Simulation summary

a mean-field microkinetic model on optB88-vdW//rev-vdW-DF2 (worse than guessing on published processes) gives CoSi2 growth on the Si-terminated CoSi2(111) surface by thermal ALD with sequential pulses of the TMEDA adduct of CoCl2 and then SiH2I2 (doses: 10 Pa for 2 s then 100 Pa for 10 s, with 5 s purges, tmeda: tetramethylethylenediamine) (remark: this model missed its lab check; growth from the precursor alone may be false; the precursor already loosens a ligand as it lands; the model has no sink for the precursor's carbon, so any that stays limits growth; some by-products' volatility is assumed; saturation is unsure, as dense layers rebuild the surface; no growth of CoSi2; that may be false, as this functional puts deposition too far uphill) a net growth per cycle (GPC) of Co at 100 °C of 0.00 atoms/nm² and a net growth per cycle (GPC) of Si at 100 °C of 0.00 atoms/nm².
rev-vdW-DF2 predicts that the band of the umbrella of GeH3 bonded to Ge (one mode per cell) at the reacting site after the step GeH4(g) → GeH3* + H* (at the two atoms of one dimer (bare Si and bare Ge)) on otherwise H-covered Si(001)-2×1 (2.4 nm² cell) (remark: not checked against measurements; the product may have lower forms) has an out-of-plane IR intensity per cell of 100 km/mol.
PBEsol on rescaled r2SCAN geometries (VASP) gives N_Sb at the ISF on the (111) plane in InSb [F-43m, #216] (q = 0, with respect to the same defect in the bulk) (remark: not checked against measurements; the reference site may not be converged) a relative defect energy ΔE at a hexagonal (h) site 0.5 Å from the fault mid-plane towards the anion-polar face of 0.011 eV and an E_site at d = 3.3 Å from the fault center (cation-face side, hexagonal layer) of 0.014 eV.
HSE06 on r2SCAN geometries gives an In atom (bonded to 6 O; 3.04 Å from the defect) at interstitial H (charge +1; as a hydroxyl; nearest metals Zn at 2.3 Å, In at 2.4 Å, Ga at 2.5 Å, Zn at 2.7 Å and In at 3.0 Å) in amorphous In-Ga-Zn oxide (In:Ga:Zn = 4:2:3) (remark: such values missed their lab check, which had only other elements; a learned potential made the glass; includes a lasting rearrangement of the glass) a ¹¹⁵In quadrupolar coupling constant C_Q of -222 MHz.
RPBE ΔSCF on r2SCAN+rVV10 geometries predicts that an O atom (in C6H5CoO; bonded to C) of the adsorbed product of the step CoCp(CO)2 → Co(C5H5)(CO)* + CO* on Ir(111) (clean surface) (adsorbed at a surface density of 0.98 × 10¹⁴ per cm²) (remark: not checked against measurements; the product may have lower forms) has a core-level O 1s binding-energy shift (relative to O bonded to C in gaseous CoCp(CO)2, after adding the adsorbate-free surface's work function) of -2.60 eV.
LAK on r2SCAN geometries predicts that an In atom (with a share of the trapped electrons; neighbours O at 2.04, 2.05, 2.23, 2.35 and 2.49 Å; nearest metal Ga at 3.00 Å; 2.1 Å from the defect) at an O vacancy (charge 0; the missing O was bonded to 2 In and 2 Zn; nearest metals Zn at 1.7 Å, In at 1.9 Å, In at 2.1 Å, Zn at 2.6 Å and Zn at 3.2 Å) in a-InGaZnO4 model prepared by cooling at 270 K/ps (remark: such values missed their lab check, which had only other elements; a learned potential made the glass) has a ¹¹⁵In quadrupolar coupling constant C_Q of -338 MHz and a quadrupolar asymmetry of 0.48.
RPBE//r2SCAN+rVV10 predicts that the reaction Ge (second layer) + Si (top layer) → Ge (top layer) + Si (second layer) (direct exchange between the top two layers; the two bonded atoms swap places directly, with no adatom or vacancy to help) on H-terminated Si(001)-(2×1) (periodic surface cell, 2.36 nm²) (remark: not checked against measurements; a bare dimer is flat rather than buckled in some state) has a reaction energy of 0.09 eV.
rev-vdW-DF2 gives NH-covered Si-terminated NiSi2(111) (cell cross-section 1.15 nm^2) (remark: the surface itself rearranges; lies above a mixture of thinner and denser layers in rev-vdW-DF2) a Φ at 5.2 adsorbates per nm² of 4.00 eV, an average net Bader charge on each adsorbate at 5.2 nm^-2 of -1.35 e, a Φ at 7.8 adsorbates per nm² of 3.65 eV and an average net Bader charge on each adsorbate at 7.8 nm^-2 of -1.36 e.
PBE0-D3(BJ)//ωB97X-D3(BJ) predicts that the dissociative attachment process e + MoFCl4 → Cl⁻ + MoFCl3 in the gas phase (remark: not checked against measurements) has an Eth (thermochemical, 0 K) of -1.43 eV.
r2SCAN+rVV10//rev-vdW-DF2 gives the SiO* → O* + Si* step on silicon-terminated NbSi2(10-12) (remark: the same calculation in rev-vdW-DF2 missed its lab check; the surface itself rearranges) a forward activation barrier from the adsorbed reactant of 0.39 eV and a transition-state energy relative to the gas-phase reactant of -2.63 eV.
r2SCAN+rVV10 with PBEsol's Born charges and ε∞ predicts that rutile TiO2 with 1 Mg substituting for Ti and 1 Mg interstitial per 16 formula units (most stable arrangement identified, unstressed, Cm (No. 8), ideal rutile frame with a ≤ b, mechanically clamped monodomain at 0 K) (remark: this method missed its lab check; the rutile cell can't hold a distortion that may lower it; undoped rutile TiO2 comes out much too soft) has a lowest principal static dielectric constant of 49.4, a second-largest eigenvalue of the total (electronic + ionic) dielectric tensor of 74.9 and a static dielectric constant εs (largest principal component) of 83.5.
binary-encounter-Bethe (BEB) theory on Hartree-Fock orbitals with an ωB97M-V threshold predicts that gaseous PhPO3H2 (name: phenylphosphonic acid) (remark: not checked against measurements) has a total cross section for ionization by electron impact at 10 eV of 0.118 Å², a total cross section for ionization by electron impact at 12 eV of 0.754 Å², a total cross section for ionization by electron impact at 15 eV of 2.09 Å², a total cross section for ionization by electron impact at 20 eV of 5.45 Å², a total cross section for ionization by electron impact at 30 eV of 11.3 Å² and a total cross section for ionization by electron impact at 50 eV of 16.9 Å².
scalar-relativistic r2SCAN gives an isolated neutral Hg–Tl atom pair (lowest state found, head-on (180° c.m. scattering), c.m. energies) (remark: not checked against measurements; lacks spin-orbit coupling, which matters here) an apsis of the collision at 1 eV of 2.327 Å, an apsis of the collision at 3 eV of 2.133 Å, an apsis of the collision at 10 eV of 1.876 Å, an apsis of the collision at 30 eV of 1.622 Å and an apsis of the collision at 100 eV of 1.333 Å.
r2SCAN+rVV10 predicts that the reaction InCH3(g) → InCH3* (adsorption of a growth species) on clean mixed-dimer InP(001)-(2×4) surface (periodic surface cell, 2.77 nm²) (remark: not checked against measurements; includes a rearrangement of the surface) has an adsorption energy Ead (more negative means stronger binding) of -1.65 eV.
r2SCAN predicts that self-trapped holes (a peroxide at charge +2) in amorphous Ga2O3 (mean over sites at the top of the valence band) (remark: a learned potential made the glass; not checked against measurements, and a related check on crystals missed) has a trap depth Ec − Et (+2/0) of 2.19 eV and a trap level Et − Ev (+2/0) of 0.19 eV.
r2SCAN-D4//ωB97X-D3(BJ) predicts that the gas-phase dissociative electron attachment e⁻ + phenol → C6H5O⁻ (SMILES Oc1[c]cccc1) + H (remark: not checked against measurements) has an Eth (thermochemical, 0 K) of 3.11 eV.